DFT results

Q: What does r2SCAN+U shifted to the HSE06 gap give for CrNbF6 (P-1)?
A: The static index of refraction (electronic only) is 1.64, the clamped-ion dielectric permittivity ε(∞) is 2.70, the refractive index at 589 nm is 1.75, the birefringence Δn at long wavelengths is 0.185, the Δn(589 nm) is 0.357 and the energy at which direct absorption first reaches 1 per micrometre is 2.56 eV.

Task: estimate the r2SCAN+rVV10 shifted to the HSE06 gap result for C3H18ClLaNO13P3 (Cc).
Answer: static index of refraction (electronic only) 1.60, clamped-ion dielectric permittivity ε(∞) 2.57, refractive index at 589 nm 1.62, birefringence Δn at long wavelengths 0.017, Δn(589 nm) 0.017 and Abbe no. 70